DFT results

According to HSE, K2NiF4-type Ba₂SnO₄ has a calculated width of the largest electronic gap close to EF of 4.449 eV and a calculated highest occupied to lowest unoccupied eigenvalue gap of 4.449 eV.

According to GGA-PBEsol, substitutional B on the C site (B_C) in Mo₂AlC (R3m, No. 160) (x_B = 25%) has an electronic DOS in a window of about ±0.4 eV centered on the Fermi energy of 0.548 states/eV per atom.

At the r²SCAN level, WMo₂Ge₃Si₃ (Cm, No. 8) shows an a-axis lattice constant of 8.629 Å, a lattice constant b of 3.264 Å and a length of lattice vector c of 9.799 Å.

At the HSE level, substitutional Ta on the Zr site (Ta_Zr) (3-fold site) in Zr₃AlC₂ MAX phase (1-in-24 replacement) shows a ΔE_sub of 0.16 eV.

At the GGA-PBEsol level, Ga19Sn2P15Sb6 (Cm) (middle pair) (remark: doubtful) shows a binding energy Eb of the defect pair (negative for attraction) of -0.151 eV.

According to PET-OMAD-S (machine-learned potential), a (010)-oriented surface of Ba₃SiI₂ (Fddd, No. 70) (3.5 Å thin film) has a surface energy of 0.28 J m-2.

At the HSE level, Ti₇FeIn₄N₄ (C2/m, No. 12) (near configuration) (remark: doubtful: it includes the strain energy of another functional's geometry) shows a binding energy Eb of the defect pair (negative for attraction) of 0.232 eV.

At the PBEsol0 level, substitutional Ge on the Tl site (Ge_Tl) in NaMoTl₂F₆ (Fm-3m, No. 225) (1-in-8 replacement) (remark: doubtful: the moment doesn't fit the electron count, so bands are partly filled on this k-mesh) shows a calculated width of the largest electronic gap close to EF of 2.721 eV, a calculated highest occupied to lowest unoccupied eigenvalue gap of 0.000 eV, a cell spin magnetic moment of 12 Bohr magnetons and a max. atomic spin moment ms of 1.959 Bohr magnetons.

According to r²SCAN, a neutral Hf vacancy (V_Hf) (site 2 of 2) in Hf₂TiNbN₄ (I-4m2, No. 119) (32-atom simulation cell) has an electronic DOS in a window of about ±0.4 eV centered on the Fermi energy of 0.345 states/eV per atom.

At the PET-MAD-S 1.6 (machine-learned potential) level, a (001)-oriented surface of CaIrGa₄ (Pmma, No. 51) (6.9 Å thin film) shows a surface energy of 0.94 J m-2.

According to r²SCAN, substitutional In on the Sn site (In_Sn) in SrCaPd₄Sn₂ (P-6m2, No. 187) (1-in-8 replacement) has an electronic DOS in a window of about ±0.4 eV centered on the Fermi energy of 0.469 states/eV per atom.

According to HSE, a (11-20)-oriented surface of Sc₂CS (P6₃/mmc, No. 194) (6.8 Å thin film) has a calculated lowest direct bandgap of 1.799 eV.